DFT results

| Crystal | Symmetry | Theory | Remark | Result |
|---|---|---|---|---|
| monoclinic C₄H₁₀N₄Si | P2₁ | r²SCAN+rVV10 | - | elastic stiffness C46 0.0 GPa |
| La6As2PTe3 | C2/m | r²SCAN+rVV10 | - | elastic stiffness C11 150 GPa; elastic stiffness C12 21.9 GPa; elastic stiffness C13 28.2 GPa; elastic stiffness C22 114 GPa; elastic stiffness C23 64.1 GPa; elastic stiffness C33 108 GPa |
| hexagonal Sc₃RuGa₂Al₃ | P6̄2m | DFT (r2SCAN) | - | elastic stiffness C11 184 GPa; elastic stiffness C12 57.2 GPa; elastic stiffness C13 71.2 GPa; elastic stiffness C33 188 GPa; elastic stiffness C44 88.2 GPa |
| Ag2ZrF8 | P-3m1 | DFT (r2SCAN) | elastically unstable | elastic stiffness C11 68.9 GPa; elastic stiffness C12 111 GPa; elastic stiffness C13 36.8 GPa; elastic stiffness C33 196 GPa; elastic stiffness C44 11.8 GPa; elastic stiffness C14 0.2 GPa |
| monoclinic Ag₃NbO₄ | C2/c | DFT (r2SCAN) | - | elastic stiffness C11 49.9 GPa; elastic stiffness C12 52.9 GPa; elastic stiffness C13 55.2 GPa; elastic stiffness C22 87.2 GPa; elastic stiffness C23 73.9 GPa; elastic stiffness C33 118 GPa |
| monoclinic Ta₃W | P2/m | DFT (r2SCAN) | - | elastic stiffness C44 70.4 GPa; elastic stiffness C55 75.3 GPa; elastic stiffness C66 78.2 GPa; elastic stiffness C15 3.7 GPa; elastic stiffness C25 -0.4 GPa; elastic stiffness C35 1.9 GPa |
| orthorhombic La₂NiN₃ | Immm | DFT (r2SCAN) | - | elastic stiffness C11 237 GPa; elastic stiffness C12 101 GPa; elastic stiffness C13 97.8 GPa; elastic stiffness C22 324 GPa; elastic stiffness C23 89.7 GPa; elastic stiffness C33 274 GPa |
| monoclinic Fe(SCN)₂ | C2/m | r²SCAN+rVV10 | - | elastic stiffness C11 136 GPa; elastic stiffness C12 15.8 GPa; elastic stiffness C13 8.9 GPa; elastic stiffness C22 43.9 GPa; elastic stiffness C23 12.7 GPa; elastic stiffness C33 27.2 GPa |
| Li4Sm3Ge4 | Immm | DFT (r2SCAN) | - | elastic stiffness C44 38.4 GPa; elastic stiffness C55 54.6 GPa; elastic stiffness C66 67.0 GPa |
| monoclinic C₆H₁₂MnN₈O₂ | C2/c | r²SCAN+rVV10 | - | elastic stiffness C44 5.5 GPa; elastic stiffness C55 11.7 GPa; elastic stiffness C66 3.2 GPa; elastic stiffness C15 7.7 GPa; elastic stiffness C25 5.1 GPa; elastic stiffness C35 1.9 GPa |
| orthorhombic Ga₃Al₁₃ | Amm2 | DFT (r2SCAN) | - | elastic stiffness C11 122 GPa; elastic stiffness C12 71.3 GPa; elastic stiffness C13 71.6 GPa; elastic stiffness C22 115 GPa; elastic stiffness C23 67.3 GPa; elastic stiffness C33 114 GPa |
| orthorhombic SiAs₂ | - | r²SCAN+rVV10 | - | elastic stiffness C44 6.7 GPa; elastic stiffness C55 37.6 GPa; elastic stiffness C66 12.7 GPa |
| rhombohedral BaPtZnGa | R3m | DFT (r2SCAN) | - | elastic stiffness C11 134 GPa; elastic stiffness C12 67.3 GPa; elastic stiffness C13 27.2 GPa; elastic stiffness C33 88.0 GPa; elastic stiffness C44 10.7 GPa; elastic stiffness C14 -2.4 GPa |
| monoclinic C₁₀H₂N₄O₈Pb₃ | C2/c | r²SCAN+rVV10 | - | elastic stiffness C46 5.6 GPa |
| monoclinic Sc₈IrPd₂ | C2/m | DFT (r2SCAN) | - | elastic stiffness C44 32.6 GPa; elastic stiffness C55 25.6 GPa; elastic stiffness C66 26.8 GPa; elastic stiffness C15 -4.3 GPa; elastic stiffness C25 1.5 GPa; elastic stiffness C35 -0.6 GPa |
| orthorhombic Ca₃ZnGa₂ | Cmmm | DFT (r2SCAN) | - | elastic stiffness C11 87.6 GPa; elastic stiffness C12 1.8 GPa; elastic stiffness C13 32.2 GPa; elastic stiffness C22 88.0 GPa; elastic stiffness C23 31.8 GPa; elastic stiffness C33 57.1 GPa |